Crystal  Symmetry  Method  Result
La2HfVN5  Cmc2_1  r2SCAN  electron effective mass along [100] 0.38 mₑ; c-axis electron effective mass 0.57 mₑ; electron effective mass along [010] 1.9 mₑ
Cu8Fe2O5(PO4)4  C2  r2SCAN+U  electron effective mass along [010] 6.2 mₑ; c-axis electron effective mass 9.9 mₑ
TlAcOBr2  P4/nmm  r2SCAN+rVV10  me* in the ab plane 0.43 mₑ; c-axis electron effective mass 0.35 mₑ
AcIO5  C2/c  r2SCAN  effective mass of electrons normal to the (100) plane 0.39 mₑ; electron effective mass along [010] 0.64 mₑ; c-axis electron effective mass 0.87 mₑ
CsCaDyCl6  P312  r2SCAN+rVV10  me* in the ab plane 4.0 mₑ; c-axis electron effective mass 8.7 mₑ
Fr4MnSb2Cl12  R-3m  r2SCAN+U+rVV10  me* in the ab plane 0.70 mₑ; c-axis electron effective mass 1.0 mₑ
C17H14NOP  P-1  r2SCAN+rVV10  effective electron mass along a direction 5° from [010] 2.3 mₑ; conduction-band effective mass at 18° from the c axis 11 mₑ; electron effective mass at 11° from the normal to the bc plane 24 mₑ
KNaCeSe3  P2_1/m  r2SCAN+rVV10  electron effective mass along [010] 22 mₑ
trilayer nickelate La4Ni3O8  -  r2SCAN+U  me* in the ab plane 2.4 mₑ; c-axis electron effective mass 15 mₑ
W3Te2Se4  P3m1  r2SCAN+rVV10  me* in the ab plane 0.32 mₑ
Pb4Te3I2  C2/m  r2SCAN+rVV10  effective mass of electrons along the ab-plane normal 0.22 mₑ; electron effective mass along [010] 0.24 mₑ; electron effective mass along [100] 0.65 mₑ
C10H20Br2GeS4  P2/c  r2SCAN+rVV10  electron effective mass along [010] 0.51 mₑ; electron effective mass at 2° from the normal to the bc plane 2.5 mₑ; conduction-band effective mass at 2° from the c axis 3.1 mₑ